Calculated properties

When HfZrMnFe (F-43m) is calculated with DFT (r2SCAN), the magnitude of the spin contribution to the hafnium magnetic moment in the presence of SOC is 0.50 μB, the magnitude of the spin contribution to the zirconium magnetic moment in the presence of SOC is 0.55 μB, the magnitude of the spin contribution to the manganese magnetic moment in the presence of SOC is 3.44 μB, the magnitude of the spin contribution to the iron magnetic moment in the presence of SOC is 2.30 μB and the total m_s (with SOC) is 3.74 μB per formula unit.